formula, space group, method, average ε∞, static refractive index n(0) averaged over directions
tetragonal Al2SnSe, I-42d, r2SCAN+D3(BJ), 11.06, 3.326